Simulation summary

formula & space group & system & functional & remark & result \\
\hline
NbAs & I4$_1$md & free-standing 0.68 nm thick (112) film, 6-atomic-layer slab with inequivalent surfaces, ordered Cl overlayer adsorbed on the Nb-terminated top at a coverage of 3.2 atoms nm⁻², current in the [1$\bar{1}$0] direction at 300 K & RPBE on rescaled r2SCAN geometries & not checked against measurements; functionals differ widely on its moments; very sensitive to the Fermi level & ballistic Landauer conductance per unit width at μ − E$_F$ = -0.2 eV 1.69 G₀/nm; ballistic Landauer conductance per unit width at μ − E$_F$ = -0.1 eV 1.36 G₀/nm; ballistic Landauer conductance per unit width at μ − E$_F$ = +0.1 eV 2.20 G₀/nm; ballistic Landauer conductance per unit width at μ − E$_F$ = +0.2 eV 2.46 G₀/nm \\
Nb3Al & Pm-3n & free-standing 0.64 nm thick (111) film, 9 atomic layers, both faces Al-terminated, 300 K, current along [1-21] & DFT (r2SCAN) & not checked against measurements & ballistic Landauer conductance per unit width at μ − E$_F$ = -0.2 eV 3.60 G₀/nm; ballistic Landauer conductance per unit width at μ − E$_F$ = -0.1 eV 3.32 G₀/nm; ballistic Landauer conductance per unit width at μ − E$_F$ = +0.1 eV 2.44 G₀/nm; ballistic Landauer conductance per unit width at μ − E$_F$ = +0.2 eV 2.28 G₀/nm \\
TiSi2 & Cmcm & free-standing 1.58 nm thick (010) film, 11 atomic layers, both faces Si-terminated and cut 1.99 Å above the next Ti layer, 300 K, current along [100] & PBEsol on rescaled r2SCAN geometries & not checked against measurements & Sharvin conductance per unit width 10.3 G₀/nm; ballistic conductance per unit cross-sectional area 0.510 ×10¹⁵ S/m²; ballistic conductance per unit area relative to bulk 1.35; σ/σ$_{bulk}$ in the constant relaxation time approximation with τ = τ$_{bulk}$ 1.38 \\
Pt2Al3 & P-3m1 & free-standing 1.48 nm thick (01-12) film, 21 atomic layers, 300 K, current along [01-1-1] & RPBE on rescaled r2SCAN geometries & not checked against measurements & Sharvin conductance per unit width 6.13 G₀/nm; ballistic conductance per unit cross-sectional area 0.317 ×10¹⁵ S/m²; ballistic conductance per unit area relative to bulk 0.729; σ/σ$_{bulk}$ in the constant relaxation time approximation with τ = τ$_{bulk}$ 0.403 \\
Ni & Fm$\bar{3}$m & free-standing 0.52 nm thick (100) film, 3 atomic layers thick, [001] transport direction, T = 300 K & r2SCAN on rescaled PBEsol geometries & not checked against measurements & ballistic Landauer conductance per unit width at μ − E$_F$ = -0.2 eV 12.5 G₀/nm; ballistic Landauer conductance per unit width at μ − E$_F$ = -0.1 eV 12.0 G₀/nm; ballistic Landauer conductance per unit width at μ − E$_F$ = +0.1 eV 11.3 G₀/nm; ballistic Landauer conductance per unit width at μ − E$_F$ = +0.2 eV 11.0 G₀/nm \\
Os$_2$Al$_3$ & I4/mmm & free-standing 0.88 nm thick (110) film, 4 atomic layers thick, [1$\bar{1}$0] transport direction, T = 300 K & PBEsol on rescaled r2SCAN geometries & not checked against measurements & ballistic Landauer conductance per unit width at μ − E$_F$ = -0.2 eV 7.09 G₀/nm; ballistic Landauer conductance per unit width at μ − E$_F$ = -0.1 eV 8.66 G₀/nm; ballistic Landauer conductance per unit width at μ − E$_F$ = +0.1 eV 5.95 G₀/nm; ballistic Landauer conductance per unit width at μ − E$_F$ = +0.2 eV 4.95 G₀/nm \\
OsAl & Pm-3m & free-standing 4.03 nm thick (110) film, 19 atomic layers, 300 K, current along [1-10] & PBEsol + non-self-consistent spin-orbit coupling on rescaled r2SCAN geometries & not checked against measurements & Sharvin conductance per unit width 43.5 G₀/nm; ballistic conductance per unit cross-sectional area 0.838 ×10¹⁵ S/m²; ballistic conductance per unit area relative to bulk 0.670; σ/σ$_{bulk}$ in the constant relaxation time approximation with τ = τ$_{bulk}$ 0.544 \\
ZrSi$_2$ & Cmcm & free-standing 1.83 nm thick (001) film, 10 atomic layers thick, [100] transport direction, T = 300 K & PBEsol on rescaled r2SCAN geometries & not checked against measurements & Sharvin conductance per unit width 5.96 G₀/nm; ballistic conductance per unit cross-sectional area 0.254 ×10¹⁵ S/m²; ballistic conductance per unit area relative to bulk 0.747; σ/σ$_{bulk}$ in the constant relaxation time approximation with τ = τ$_{bulk}$ 0.471 \\
Os & P6$_3$/mmc & free-standing 1.08 nm thick (0001) film, slab of 5 atomic layers, ordered H adlayer (7.7 atoms/nm²) on the top surface, 300 K, transport along [1$\bar{1}$00] & PBEsol + non-self-consistent spin-orbit coupling on rescaled r2SCAN geometries & not checked against measurements & ballistic Landauer conductance per unit width at μ − E$_F$ = -0.2 eV 17.1 G₀/nm; ballistic Landauer conductance per unit width at μ − E$_F$ = -0.1 eV 17.4 G₀/nm; ballistic Landauer conductance per unit width at μ − E$_F$ = +0.1 eV 18.3 G₀/nm; ballistic Landauer conductance per unit width at μ − E$_F$ = +0.2 eV 18.4 G₀/nm \\
MoP & P$\bar{6}$m2 & free-standing 1.12 nm thick (10-10) film, 8-atomic-layer slab with inequivalent surfaces, ordered O overlayer adsorbed on the P-terminated top at a coverage of 9.7 atoms nm⁻², current in the [1$\bar{2}$10] direction at 300 K & PBEsol + non-self-consistent spin-orbit coupling on rescaled r2SCAN geometries & not checked against measurements & ballistic Landauer conductance per unit width at μ − E$_F$ = -0.2 eV 7.31 G₀/nm; ballistic Landauer conductance per unit width at μ − E$_F$ = -0.1 eV 7.27 G₀/nm; ballistic Landauer conductance per unit width at μ − E$_F$ = +0.1 eV 7.46 G₀/nm; ballistic Landauer conductance per unit width at μ − E$_F$ = +0.2 eV 7.30 G₀/nm \\
Ru & P63/mmc & free-standing 0.68 nm thick (11-20) film, 5 atomic layers, with 5 F atoms/nm² adsorbed in an ordered layer on the top face, 300 K, current along [0001] & PBEsol on rescaled r2SCAN geometries & not checked against measurements; functionals differ widely on its moments & Sharvin conductance per unit width 9.51 G₀/nm; ballistic conductance per unit cross-sectional area 1.09 ×10¹⁵ S/m²; ballistic conductance per unit area relative to bulk 0.646; σ/σ$_{bulk}$ in the constant relaxation time approximation with τ = τ$_{bulk}$ 0.236; ballistic conductance normalised by that of the bare film for the same transport direction 0.766 \\
ZrN & Fm$\bar{3}$m & free-standing 3.04 nm thick (111) film, 23-atomic-layer slab, Zr termination on both surfaces, 300 K, current ∥ [1$\bar{2}$1] & PBEsol on rescaled r2SCAN geometries & not checked against measurements; functionals differ widely on its moments; another spin state competes & ballistic Landauer conductance per unit width at μ − E$_F$ = -0.2 eV 25.5 G₀/nm; ballistic Landauer conductance per unit width at μ − E$_F$ = -0.1 eV 26.2 G₀/nm; ballistic Landauer conductance per unit width at μ − E$_F$ = +0.1 eV 26.8 G₀/nm; ballistic Landauer conductance per unit width at μ − E$_F$ = +0.2 eV 29.1 G₀/nm \\
Al$_3$Ir & P6$_3$/mmc & free-standing 1.49 nm thick (11-20) film, 7 atomic layers thick, [0001] transport direction, T = 300 K & DFT (r2SCAN) & not checked against measurements & ballistic Landauer conductance per unit width at μ − E$_F$ = -0.2 eV 4.13 G₀/nm; ballistic Landauer conductance per unit width at μ − E$_F$ = -0.1 eV 4.11 G₀/nm; ballistic Landauer conductance per unit width at μ − E$_F$ = +0.1 eV 3.98 G₀/nm; ballistic Landauer conductance per unit width at μ − E$_F$ = +0.2 eV 3.74 G₀/nm \\
CuAl$_2$ & I4/mcm & free-standing 1.12 nm thick (101) film, 18 atomic layers thick, terminated on each side by Al 0.34 Å above the next Cu plane before relaxation, ordered top-side Cl adsorption at 4.3×10¹⁴ atoms/cm², [010] transport at 300 K & DFT (r2SCAN) & not checked against measurements & Sharvin conductance per unit width 6.77 G₀/nm; ballistic conductance per unit cross-sectional area 0.467 ×10¹⁵ S/m²; ballistic conductance per unit area relative to bulk 0.503; σ/σ$_{bulk}$ in the constant relaxation time approximation with τ = τ$_{bulk}$ 0.295 \\
Cu$_3$Al & Pmmn & free-standing 0.64 nm thick (010) film, [100] transport at 300 K, Al/Cu-terminated on both sides, 5 atomic layers, axes chosen so that a is shorter than b & DFT (r2SCAN) & not checked against measurements & Sharvin conductance per unit width 9.23 G₀/nm; ballistic conductance per unit cross-sectional area 1.11 ×10¹⁵ S/m²; ballistic conductance per unit area relative to bulk 1.06; σ/σ$_{bulk}$ in the constant relaxation time approximation with τ = τ$_{bulk}$ 0.901 \\
TaAs & I4$_1$md & free-standing 2.93 nm thick (001) film, thickness: 20 atomic layers, surfaces: nonequivalent, top termination: Ta, temperature: 300 K, current direction: less conductive in-plane <100> & PBEsol on rescaled r2SCAN geometries & not checked against measurements & ballistic Landauer conductance per unit width at μ − E$_F$ = -0.2 eV 12.2 G₀/nm; ballistic Landauer conductance per unit width at μ − E$_F$ = -0.1 eV 11.1 G₀/nm; ballistic Landauer conductance per unit width at μ − E$_F$ = +0.1 eV 6.07 G₀/nm; ballistic Landauer conductance per unit width at μ − E$_F$ = +0.2 eV 5.21 G₀/nm \\
MoSi$_2$ & I4/mmm & free-standing 1.19 nm thick (101) film, 12 atomic layers thick, terminated on each side by Si 0.99 Å above the next Mo plane before relaxation, ordered top-side F adsorption at 7.4×10¹⁴ atoms/cm², [010] transport at 300 K & RPBE on rescaled r2SCAN geometries & not checked against measurements & Sharvin conductance per unit width 4.41 G₀/nm; ballistic conductance per unit cross-sectional area 0.286 ×10¹⁵ S/m²; ballistic conductance per unit area relative to bulk 2.56; σ/σ$_{bulk}$ in the constant relaxation time approximation with τ = τ$_{bulk}$ 1.74; ballistic conductance normalised by that of the bare film for the same transport direction 0.589 \\
Pt$_2$Si & I4/mmm & free-standing 1.89 nm thick (001) film, 13-atomic-layer slab, Si termination on both surfaces, 300 K, current ∥ [110] & RPBE on rescaled r2SCAN geometries & not checked against measurements & ballistic Landauer conductance per unit width at μ − E$_F$ = -0.2 eV 10.7 G₀/nm; ballistic Landauer conductance per unit width at μ − E$_F$ = -0.1 eV 10.3 G₀/nm; ballistic Landauer conductance per unit width at μ − E$_F$ = +0.1 eV 10.4 G₀/nm; ballistic Landauer conductance per unit width at μ − E$_F$ = +0.2 eV 10.2 G₀/nm \\
PtAl$_2$ & Fm$\bar{3}$m & free-standing 1.08 nm thick (100) film, 7-atomic-layer slab, Al termination on both surfaces, 300 K, current ∥ [001] & PBEsol on rescaled r2SCAN geometries & not checked against measurements & ballistic Landauer conductance per unit width at μ − E$_F$ = -0.2 eV 11.0 G₀/nm; ballistic Landauer conductance per unit width at μ − E$_F$ = -0.1 eV 11.0 G₀/nm; ballistic Landauer conductance per unit width at μ − E$_F$ = +0.1 eV 9.66 G₀/nm; ballistic Landauer conductance per unit width at μ − E$_F$ = +0.2 eV 10.8 G₀/nm \\
Mo$_2$N & I4$_1$/amd & free-standing 1.12 nm thick (101) film, 18 atomic layers thick, Mo outermost and Mo/N second on each side, 0.94 Å apart before relaxation, current in the [010] direction at 300 K & PBEsol + non-self-consistent spin-orbit coupling on rescaled r2SCAN geometries & not checked against measurements & ballistic Landauer conductance per unit width at μ − E$_F$ = -0.2 eV 6.18 G₀/nm; ballistic Landauer conductance per unit width at μ − E$_F$ = -0.1 eV 5.87 G₀/nm; ballistic Landauer conductance per unit width at μ − E$_F$ = +0.1 eV 5.94 G₀/nm; ballistic Landauer conductance per unit width at μ − E$_F$ = +0.2 eV 5.84 G₀/nm \\
Mo$_3$Al & Pm$\bar{3}$n & free-standing 1.42 nm thick (100) film, 11 atomic planes, Al/Mo termination top and bottom, 300 K, I ∥ less conductive in-plane <100> axis & RPBE on rescaled r2SCAN geometries & not checked against measurements & ballistic Landauer conductance per unit width at μ − E$_F$ = -0.2 eV 9.01 G₀/nm; ballistic Landauer conductance per unit width at μ − E$_F$ = -0.1 eV 10.1 G₀/nm; ballistic Landauer conductance per unit width at μ − E$_F$ = +0.1 eV 10.5 G₀/nm; ballistic Landauer conductance per unit width at μ − E$_F$ = +0.2 eV 11.2 G₀/nm \\
Ru2Al3 & I4/mmm & free-standing 0.22 nm thick (110) film, 1 atomic layer, 300 K, current along [1-10] & DFT (r2SCAN) & not checked against measurements; magnetic here, unlike the bulk, perhaps spuriously & Sharvin conductance per unit width 4.14 G₀/nm; ballistic conductance per unit cross-sectional area 1.48 ×10¹⁵ S/m²; ballistic conductance per unit area relative to bulk 2.87; σ/σ$_{bulk}$ in the constant relaxation time approximation with τ = τ$_{bulk}$ 3.50; max(G$_{up}$, G$_{down}$)/G$_{total}$ in the ballistic limit 50 % \\
PdSi & Pnma & free-standing 0.52 nm thick (010) film, 3 atomic layers, 300 K, current along [001] & DFT (r2SCAN) & not checked against measurements & Sharvin conductance per unit width 3.61 G₀/nm; ballistic conductance per unit cross-sectional area 0.540 ×10¹⁵ S/m²; ballistic conductance per unit area relative to bulk 1.18; σ/σ$_{bulk}$ in the constant relaxation time approximation with τ = τ$_{bulk}$ 0.816 \\
TiN & Fm$\bar{3}$m & free-standing 1.06 nm thick (100) film, slab of 5 atomic layers, ordered Cl adlayer (5.6 atoms/nm²) on the top surface, 300 K, transport along [001] & DFT (r2SCAN) & not checked against measurements & ballistic Landauer conductance per unit width at μ − E$_F$ = -0.2 eV 12.2 G₀/nm; ballistic Landauer conductance per unit width at μ − E$_F$ = -0.1 eV 12.6 G₀/nm; ballistic Landauer conductance per unit width at μ − E$_F$ = +0.1 eV 14.3 G₀/nm; ballistic Landauer conductance per unit width at μ − E$_F$ = +0.2 eV 14.7 G₀/nm \\